ZnGaAlSe4 (space group I-4) / r2SCAN / bulk elastic modulus: 45 GPa
Hf4SeS (space group P-6m2) / r2SCAN / bulk elastic modulus: 132 GPa
Mg3InN (space group Pm-3m) / r2SCAN / bulk elastic modulus: 77 GPa
ZnMnIn4Se8 (space group P-4) / r2SCAN+rVV10 / bulk elastic modulus: 36 GPa